formula & symmetry & case & functional & result \\
\hline
AuAg4CuSn4 & Pm & -0.5% biaxial strain in the (100) plane & r2SCAN & density of states N(E) averaged over approximately E$_{F}$ ± 0.2 eV 0.300 states/eV per atom \\
Ca$_{2}$HfSc$_{3}$Ir$_{4}$ & #21 & - & r2SCAN & density of states N(E) averaged over approximately E$_{F}$ ± 0.2 eV 0.418 states/eV per atom \\
CuInSe$_{2}$ & #166 & (0001) in-plane biaxial strain of +1.5% & PBEsol & density of states N(E) averaged over approximately E$_{F}$ ± 0.2 eV 0.513 states/eV per atom; Fermi velocity averaged over the Fermi surface 4.768 10⁵ m/s; E(ε) − E(0) 3.431 meV/atom; average in-plane stress (tensile positive) 1.755 GPa \\
NbNi$_{3}$Te$_{4}$ & #215 & - & PBEsol & density of states N(E) averaged over approximately E$_{F}$ ± 0.2 eV 1.094 states/eV per atom \\